First-principles data

AlPO₄ (001) surface [P4₂/m] / r²SCAN (remark: perhaps lowered by a distortion) / specific surface energy: 0.8 J m⁻²
ZnRh₂SiS₆ [P4₂/nmc] / r2SCAN+rVV10 / crystal density: 4.59 g/cc / decomposition energy (negative if stable): 95 meV per atom / cohesive energy: 4.31 eV per atom